Simulation summary

We ran r²SCAN+rVV10 on AbA BcB-stacked Janus bilayer WSSe (S-W-Se/Se-W-S) (stacking read from the bottom up, capitals denote anions, perpendicular displacement field D/ε0, positive from bottom to top, ions clamped, steps taken as upper minus lower vacuum with the bare field's potential drop subtracted) (remark: not checked against measurements) and found that its electrostatic potential jump at a displacement field of -2 V/nm is -2158.0 mV, its electrostatic potential jump at a displacement field of -1 V/nm is -1096.6 mV, its electrostatic potential jump at a displacement field of -0.4 V/nm is -460.1 mV, its electrostatic potential jump at a displacement field of 0 V/nm is -35.5 mV, its electrostatic potential jump at a displacement field of 0.4 V/nm is 389.1 mV and its electrostatic potential jump at a displacement field of 1 V/nm is 1025.6 mV.

We ran PBEsol + Boltzmann transport with a constant relaxation time on B2CaIr2 (Fddd, orthorhombic) (r2SCAN-optimized geometry with lattice parameters a < b < c) (remark: the same calculation in r2SCAN missed its lab check on Hall coefficients for a constant mean free path; the mean Hall coefficient's sign depends on the scattering that is assumed; so anisotropic that a polycrystal's value can lie far from the mean) and found that its ordinary Hall effect (OHE) coefficient in a weak a-axis magnetic field at 295 K (negative for electrons) is 9.80 ×10⁻¹⁰ m³/C, its ordinary low-field Hall coefficient RH for B ∥ b at 295 K (negative for electrons) is 0.724 ×10⁻¹⁰ m³/C, its RH (ordinary, B → 0, B ∥ c, T = 295 K, negative if electron-like) is -13.7 ×10⁻¹⁰ m³/C and its orientationally averaged weak-field ordinary Hall coefficient at 295 K is -1.05 ×10⁻¹⁰ m³/C.

When a freestanding (111) thin film (t = 2.28 nm) of Mo (molybdenum) (Im-3m, cubic) (25 ML, T = 300 K, I ∥ [10-1]) is calculated with RPBE on rescaled r²SCAN geometries (remark: not checked against measurements), the ballistic conductance divided by width (Gb/W) is 14.3 G₀/nm, the ballistic conductance per unit cross-sectional area is 0.484 ×10¹⁵ S/m², the Sharvin conductance per unit area relative to the bulk value is 0.414 and the ratio of electrical conductivity to that of the bulk for a common constant relaxation time is 0.170.

We ran DFT (r2SCAN) on an In atom (neighbours O at 2.01, 2.02, 2.13, 2.30 and 2.46 Å; nearest metal Zn at 3.18 Å; 3.83 Å from the defect) at interstitial H (charge +1; as a hydroxyl; nearest metals Ga at 2.3 Å, Ga at 2.7 Å, In at 2.8 Å, Zn at 2.9 Å and In at 3.0 Å) in amorphous phase of InGaZnO4 (3 K/ps quench) (remark: not checked against measurements; a learned potential made the glass; includes a lasting rearrangement of the glass; without the cell's charged background, about 0.2 eV higher per unit of positive charge; with the core hole its sign may differ) and found that its In 1s binding energy shift without final-state effects, relative to the In average in the defect-free film is 0.05 eV and its initial-state chemical shift of the In 1s XPS binding energy from the same atom's defect-free value is 0.56 eV.